{"compound": "reduced-density amorphous InGaZnO₄ (ρ = 5.24 g cm⁻³)", "system": "O atom (bonded to 1 In, 1 Ga and 1 Zn at 1.81 to 2.04 Å), quenched sample no. 7, free of defects", "method": "HSE06 on r2SCAN geometries", "remark": "such values missed their lab check; a learned potential made the glass", "¹⁷O quadrupolar coupling constant C_Q [MHz]": 5.96}